First-principles data

At the r²SCAN level, interstitial Co in monoclinic HfO2 in P21/c (charge -1) (remark: such values missed their lab check) shows an initial-state O 1s core-level binding-energy shift relative to the perfect crystal (single atom 1.9 Å from the defect center, lower value of the 2 inequivalent sites at that distance) of 0.49 eV, an initial-state O 1s core-level binding energy shift relative to the pristine crystal for an atom 1.9 Å from the defect center (higher value of 2 inequivalent site types at that distance) of 0.58 eV, an O 1s XPS binding energy shift from the pristine host (initial-state approximation, one atom 2.0 Å away from the defect center) of 0.33 eV, an O 1s XPS binding energy shift from the pristine host (initial-state approximation, one atom 2.3 Å away from the defect center) of -0.05 eV, an initial-state O 1s core-level binding-energy shift relative to the perfect crystal (single atom 2.9 Å from the defect center, lower value of the 2 inequivalent sites at that distance) of -0.51 eV and an average initial-state O 1s core-level shift (CLS, binding-energy scale) from pristine bulk for 2 atoms in the shell 2.9 Å from the defect center, higher in value of the shell's 2 environments of -0.18 eV.
At the r²SCAN level, Y on Al's site next to interstitial H in alpha-Al2O3 in R-3c (charge +1) (remark: such values missed their lab check) shows an O 1s XPS binding energy shift from the pristine host (initial-state approximation, one atom 1.0 Å away from the defect center) of 2.25 eV, an O 1s XPS binding energy shift from the pristine host (initial-state approximation, one atom 1.9 Å away from the defect center) of 0.30 eV, an O 1s XPS binding energy shift from the pristine host (initial-state approximation, one atom 2.3 Å away from the defect center) of 0.20 eV, an O 1s XPS binding energy shift from the pristine host (initial-state approximation, one atom 2.4 Å away from the defect center) of 0.33 eV, an O 1s XPS binding energy shift from the pristine host (initial-state approximation, one atom 2.6 Å away from the defect center) of 0.43 eV and an O 1s XPS binding energy shift from the pristine host (initial-state approximation, one atom 2.7 Å away from the defect center) of 0.70 eV.
At the r²SCAN level, Ag on Zr's site in monoclinic ZrO2 in P21/c (charge -3) (remark: such values missed their lab check) shows an initial-state O 1s core-level binding energy shift relative to the pristine crystal, averaged over 2 atoms at 2.3 Å from the defect center (lower value of 2 inequivalent site types at that distance) of -0.94 eV, an initial-state O 1s core-level binding energy shift relative to the pristine crystal for an atom 2.3 Å from the defect center (higher value of 2 inequivalent site types at that distance) of -0.82 eV, an initial-state chemical shift of the oxygen 1s binding energy with respect to the defect-free host, averaged over 2 atoms 2.5 Å from the defect centre (3rd of 3 environments at that distance in descending order of value) of -0.99 eV, an O 1s BE(defective) − BE(pristine), initial state only, single atom, 2nd highest value of 3 kinds of site at 2.5 Å from the defect centre of -0.93 eV, an initial-state ΔE<sub>B</sub>(O 1s), defective minus perfect crystal, for a single atom 2.5 Å from the defect centre (highest signed value of 3 site types there) of -0.76 eV and an O 1s XPS binding energy shift from the pristine host (initial-state approximation, one atom 3.6 Å away from the defect center) of -0.53 eV.
According to r²SCAN, a Sr<sub>Hf</sub>-Ti<sub>Hf</sub> pair in HfO<sub>4</sub>Zr in Pc, #7 (polar o-phase, (001) planes stacked Hf/Zr/Hf/Zr, q = -2) (remark: such values missed their lab check) has an initial-state E<sub>B</sub>(defective) − E<sub>B</sub>(pristine) for O 1s, averaged over 2 atoms 3.1 Å from the defect center of -0.61 eV, an O 1s XPS binding energy shift from the pristine host (initial-state approximation, one atom 3.2 Å away from the defect center) of -0.22 eV, an O 1s XPS binding energy shift from the pristine host (initial-state approximation, one atom 3.7 Å away from the defect center) of -0.15 eV, an O 1s XPS binding energy shift from the pristine host (initial-state approximation, one atom 3.8 Å away from the defect center) of -0.18 eV, an O 1s XPS binding energy shift from the pristine host (initial-state approximation, one atom 3.9 Å away from the defect center) of -0.26 eV and an O 1s XPS binding energy shift from the pristine host (initial-state approximation, one atom 4.0 Å away from the defect center) of -0.67 eV.